Calculated properties

compound	symmetry	case	method	remark	result
CuGa2InO4	P-6m2, No. 187	F atom occupying an O lattice site (next to 1 Cu and 3 Ga), 1 in 16	GGA-PBEsol	-	calculated E_gap (HOMO-LUMO) 0.000 eV
Mo3S8W	Pmm2, No. 25	neutral Mo self-interstitial, 24-atom cell	PBE+D3(BJ)	-	calculated E_gap (HOMO-LUMO) 0.000 eV
MgCd2PAs	P3m1	neutral Mg vacancy, 30-atom cell	GGA-PBEsol	-	calculated E_gap (HOMO-LUMO) 0.000 eV; calculated largest Eg near the Fermi energy 0.207 eV
PbSi5C6	Pm	neutral C vacancy (site 1 of 6), 24-atom cell	r2SCAN meta-GGA	-	calculated E_gap (HOMO-LUMO) 0.000 eV
BiSb3Se3Te3	Cm	neutral Sb-on-Se antisite (next to 3 Bi and 3 Sb), 30-atom cell	r²SCAN+D4	doubtful: the moment doesn't fit the electron count, so bands are partly filled on this k-mesh	calculated E_gap (HOMO-LUMO) 0.000 eV
S3SeSn2	Ima2, No. 46	Bi atom occupying a Se lattice site, 1 in 4	GGA-PBEsol	-	calculated E_gap (HOMO-LUMO) 0.000 eV
As4In6PSb	Pm, No. 6	neutral In on the As site (site 1 of 4), 24-atom cell	GGA-PBE	-	calculated E_gap (HOMO-LUMO) 0.000 eV
carbon	-	substitutional Li in a sheet, 1.39% Li	GGA-PBE	doubtful: the moment doesn't fit the electron count, so bands are partly filled on this k-mesh	calculated E_gap (HOMO-LUMO) 0.000 eV
HfS2Se2Zr	P-3m1, No. 164	neutral Zr on the Hf site, 24-atom cell	PBE+D3(BJ)	-	calculated E_gap (HOMO-LUMO) 0.072 eV
GeSi3O8	P2/m	N substituting for O (site 3 of 4), 1 in 32	PBEsol0	-	calculated E_gap (HOMO-LUMO) 3.678 eV; total spin magnetic moment of the cell 1 μB; largest local magnetic moment (spin contribution) 0.610 μB
alpha-Zn3P2	P42/nmc	Si substituting for P (site 3 of 3), 1 in 16	GGA-PBEsol	-	calculated E_gap (HOMO-LUMO) 0.000 eV
MoSe4W	P-3m1, No. 164	Bi atom occupying a Se lattice site (site 2 of 4), 12.5% Bi	GGA-PBE	-	calculated E_gap (HOMO-LUMO) 0.000 eV
W3MoSe6Te2	P3m1	Sb substituting for W (site 1 of 3), 1 in 9	optB88-vdW	-	calculated E_gap (HOMO-LUMO) 0.000 eV
GeSi14Sn	P-4m2, No. 115	neutral Sn on the Si site (site 1 of 4), 32-atom cell	DFT-LDA	-	calculated E_gap (HOMO-LUMO) 0.161 eV
AlIrRuTi	Cmm2, No. 35	under +3.6% of biaxial strain in the (110) plane	r2SCAN meta-GGA	-	calculated E_gap (HOMO-LUMO) 0.000 eV
SnS2	-	P substituting for S in a sheet, 1 in 24	HSE06 hybrid DFT	-	calculated E_gap (HOMO-LUMO) 1.244 eV; total spin magnetic moment of the cell 1 μB; largest local magnetic moment (spin contribution) 0.322 μB
AlIn5N6	P3m1, No. 156	Si atom occupying an In lattice site (site 1 of 5), 1 in 15	PW91	-	calculated E_gap (HOMO-LUMO) 0.000 eV
Ge7Si4Sn	P3m1, No. 156	Sb atom occupying a Si lattice site (site 4 of 4), 1 in 12	SCAN	-	calculated E_gap (HOMO-LUMO) 0.000 eV
Pb4SnS2Te3	C2/m	neutral Sn-on-Te antisite (site 1 of 2), 30-atom cell	SCAN	doubtful: the cell's symmetry or starting geometry may have kept it from a lower structure	calculated E_gap (HOMO-LUMO) 0.000 eV
Y3InC	Pm-3m	N substituting for C, 12.5% N	GGA-PBEsol	-	calculated E_gap (HOMO-LUMO) 0.000 eV
Mg2CdO3	C2/m	P substituting for O (next to 2 Cd and 4 Mg), 16.7% P	vdW-DF	-	calculated E_gap (HOMO-LUMO) 0.000 eV
Br8Cs4FeLi	P4/mmm, No. 123	neutral vacant Cs site, 28-atom cell	PBE0	-	calculated E_gap (HOMO-LUMO) 1.133 eV; largest local magnetic moment (spin contribution) 3.062 μB
In4PSb3	Pmm2, No. 25	neutral vacant In site (next to 4 Sb), 32-atom cell	LAK	-	calculated E_gap (HOMO-LUMO) 0.000 eV
CuH3K	I4/mcm, No. 140	Rb atom occupying a K lattice site, 1 in 8	GGA-PBE	-	calculated E_gap (HOMO-LUMO) 0.000 eV
CLi	Immm, No. 71	neutral vacant Li site, 32-atom cell	PBE0	-	calculated E_gap (HOMO-LUMO) 0.000 eV; total spin magnetic moment of the cell 1 μB; largest local magnetic moment (spin contribution) 0.104 μB
Cd5S3SeTe	Cm	neutral Se-on-S antisite (site 2 of 3), 30-atom cell	PBE+D3	-	calculated E_gap (HOMO-LUMO) 0.000 eV
Ge3Si	P3m1, No. 156	-	GGA-PBE	-	calculated E_gap (HOMO-LUMO) 0.165 eV
zinc blende aluminum antimonide	-	neutral vacant Sb site, 32-atom cell	r²SCAN+D4	-	calculated E_gap (HOMO-LUMO) 0.000 eV
K6MnSe4	P63mc	neutral Se vacancy (7-fold site), 44-atom cell	HSE06 hybrid DFT	doubtful: the step to a band edge, which was taken from another method's bands, may not hold here	calculated E_gap (HOMO-LUMO) 0.257 eV
Si3Ge2Sn	P3m1	-	GGA-PBE	-	calculated E_gap (HOMO-LUMO) 0.000 eV
Al2As4Ga3Sb	Cm, No. 8	Ge atom occupying a Ga lattice site (site 3 of 3), 1 in 9	r2SCAN meta-GGA	-	calculated E_gap (HOMO-LUMO) 0.000 eV
antimony telluride	R-3m, No. 166	neutral vacant Te site (6-fold site), 35-atom cell	r²SCAN+rVV10	-	calculated E_gap (HOMO-LUMO) 0.000 eV